Simulation summary

Compound; Symmetry; Method; Effective mass of electrons [m_0]
TlUCl4; C2/c; r²SCAN+U; 0.33